Simulation summary

compound & space group & system & method & remark & result \\
\hline
AuCuRb$_2$Te$_2$ & - & thin (100)-oriented layer, about 8 Å thick (on the ordered crystal's own axes), with K for the outermost Rb & HISS & - & computed smallest direct gap 2.403 eV \\
hexagonal GaMg$_2$Ru & P6$_3$/mmc & cobalt substituting for ruthenium, 1 in 8 & PBEsol & - & substitution energy 0.32 eV \\
orthorhombic CaNb$_2$Pt$_2$ & Fmmm & - & PET-OMAD-S (machine-learned potential) & doubtful: it relaxed to a cell whose proportions differ from the given one's by over 8% & volume 19.7 Å³/atom \\
L12-ordered AgCu$_3$(111) surface & - & 8.6 Å film & r²SCAN & - & work function 4.71 eV \\
BMg$_2$Pd$_2$Pt$_4$ & - & thin (101)-oriented layer, about 9 Å thick ({111} on the underlying cubic axes), with Cd for the outermost Mg & PBEsol+DMFT & - & largest lasting moment of a d shell in the paramagnet 0.019 μB; largest instantaneous moment of a d shell 0.651 μB; mass enhancement of the quasiparticles 1.003 \\
tetragonal CuGaHg$_2$Te$_4$ & I$\bar{4}$2m & lead substituting for copper, 1 in 4 & MS0 & doubtful: it includes the strain energy of another functional's geometry & substitution energy 1.12 eV \\
Rb2PdH4 & I4/mmm & - & GW (G0W0@r²SCAN) & - & computed smallest direct gap 4.569 eV \\
hexagonal Al$_3$PtSi$_2$Y$_3$ & P$\bar{6}$2m & neutral yttrium vacancy defect, 27-atom cell & optB88-vdW & - & density of states within about 0.4 eV of the Fermi level 0.332 states/eV per atom \\
Al$_5$CoCuPt & - & thin (110)-oriented layer, about 8 Å thick & MS-PBEl & - & net moment 0.07 μB/atom \\
trigonal NNbTa & P$\bar{3}$m1 & tungsten substituting for niobium, 1 in 8 & PBEsol & - & substitution energy 1.36 eV \\
cubic AlFeRuTa & F$\bar{4}$3m & neutral iron vacancy defect, 32-atom cell & TASK & doubtful: the moment doesn't fit the electron count, so bands are partly filled on this k-mesh & net spin moment of the cell 0.593 μB; largest spin moment on one atom 1.081 μB \\
triclinic CdMg$_2$Se$_5$Zn$_2$ & P1 & neutral antisite zinc on the selenium sublattice (next to 1 Cd and 3 Mg), 30-atom cell & HSE06 & doubtful & net spin moment of the cell 2 μB \\
Sr2As & I4/mmm & neutral Sr vacancy (8-fold site), 30-atom cell & r²SCAN & - & mean outward shift of the defect site's first shell of neighbours -0.136 Å; largest shift of a host atom 0.499 Å \\
YRu4Sn6 & I-42m & In substituting for Sn (site 1 of 2), 1 in 18 & LDA & doubtful: it includes the strain energy of another functional's geometry & substitution energy 0.84 eV \\
rhombohedral C$_5$Nb$_4$Ta & R$\bar{3}$m & neutral antisite tantalum on the niobium sublattice (site 1 of 2), 40-atom cell & PBEsol & - & density of states within about 0.4 eV of the Fermi level 0.349 states/eV per atom \\
tetragonal Pt$_2$Ta(110) surface & I4/mmm & 4.8 Å film & HSE06 & doubtful: it includes the strain energy of another functional's geometry & surface energy 1.96 J/m2 \\
rhombohedral Co$_2$FeNi$_4$ & R3m & lithium substituting for nickel (next to 3 Co and 9 Ni), 6.25% Li & r²SCAN & - & lattice constant a 2.471 Å; lattice constant c 42.80 Å; mean distance from the doped site to its 12 nearest neighbours 2.486 Å; change in volume per atom 0.184 % \\
tetragonal Rh$_3$Ru(100) surface & I4/mmm & 3.8 Å film & HSE06 & - & computed band gap 0.00 eV \\
monoclinic Mo$_8$NbTa$_2$ & C2/m & - & PET-OMat-S (machine-learned potential) & - & lowest optical phonon at the zone centre (negative if imaginary) 105.1 cm⁻¹ \\
Ag2IrF6 & P-31m & neutral O interstitial, 27-atom cell, from the pure elements & LDA & doubtful: it includes the strain energy of another functional's geometry & defect formation energy -1.24 eV \\
monoclinic Al$_2$BIn & C2/m & - & HSE06 & - & density of states within about 0.4 eV of the Fermi level 0.223 states/eV per atom \\
MgPb2SSe2 & Imm2 & (010) surface, 11.8 Å film & r²SCAN & - & surface energy 0.15 J/m2 \\
alpha-Cu3V2O8 & P-1 & Ag substituting for Cu (5-fold site), 1 in 6 & GW (G0W0@r²SCAN) & - & computed gap between filled and empty levels 1.378 eV \\
monoclinic FeRuTe4 & P2/m, no. 10 & I_Te defect (3-fold site), 1 out of 16 & WC & - & net spin moment of the cell 1 μB; largest spin moment on one atom 0.274 μB \\